[HSE06@PBE] monoclinic HfO₂, (001)-oriented surface, 5.2 Å thick layer: electron affinity χ = 2.22 eV [measured: HfO2 (phase not stated): electron affinity = 2.5 eV]
[rev-vdW-DF2] 4H-GaSe, nanosheet, number of layers: 1: electron affinity χ = 4.12 eV [measured: GaSe (phase not stated): electron affinity = 3.35 eV]
[PBE] zincblende MgSe, (110)-oriented surface, 4.2 Å thick layer: electron affinity χ = 3.31 eV
[PBEsol+U] ZnSn2O5 (Cmcm), (001) surface, 15.6 Å film: electron affinity χ = 5.87 eV
[PBE] Al2O3, (0001) film, about 11 Å thick, with In for the outermost Al: electron affinity χ = 2.44 eV
[HSE06] tetragonal PtS, (101)-oriented surface, 12.1 Å thick layer: electron affinity χ = 4.71 eV
[rVV10] GeSb₂Se₂Te₂, nanosheet (remark: doubtful): electron affinity χ = 5.52 eV
[HSEsol] β-ThCl₄, (110)-oriented surface, 9.0 Å thick layer (remark: doubtful: the k-points may have missed a band edge, or a crossing of bands): electron affinity χ = 3.81 eV
[HSE06@PBE] Ge₄Se₃Te (Cmc2₁), nanosheet, number of layers: 1: electron affinity χ = 3.25 eV
[PBE] In₂Sc₂YN₅ (Immm), (010)-oriented surface, 9.3 Å thick layer: electron affinity χ = 3.03 eV
[PBEsol] Al₂YN₃ (Cmc2₁), (110)-oriented surface, 15.0 Å thick layer: electron affinity χ = 1.63 eV
[PBEsol] PbSe, (001)-oriented slab, thickness ~9 Å, Sr replacing the outermost Pb atoms: electron affinity χ = 2.96 eV